Calculated properties

| formula | case | functional | remark | +2/+1 CTL referenced to the 4H-SiC VBM [eV] | +2/+1 defect level measured down from the conduction-band bottom of 4H-SiC [eV] | E(+2/+1) − E_V, with E_V of amorphous SiO₂ [eV] | E_C − E_t (+2/+1, a-SiO₂) [eV] |
|---|---|---|---|---|---|---|---|
| C on Si's site near the interface of SiO2 on the polar faces of 4H-SiC | 1.3 Å into the amorphous SiO2 from interface 2, the C face, (000-1), of 4H-SiC against SiO2, at a site bonded to 4 O | HSE06 | one site in one model; a metastable level; this method missed its lab check | 0.10 | 3.03 | 2.40 | 5.07 |